{"compound": "Zn₃S₂Se", "space_group": "#156", "system": "neutral vacant Zn site (VZn) (next to 4 S), simulation box of 24 atoms", "method": "r2SCAN meta-GGA", "remark": "doubtful: the moment doesn't fit the electron count, so bands are partly filled on this k-mesh", "net spin magnetisation per cell [μB]": 0.777, "maximum atom-resolved spin moment [μB]": 0.115}